First-principles data

Task: estimate the r2SCAN result for B trapped at a vacancy in Ru [P6_3/mmc, no. 194] (B next to 8 Ru).
Answer: shortest B-Ru interatomic distance 2.20 Å and distance from B to the nearest ideal Ru lattice site (vacant) 0.64 Å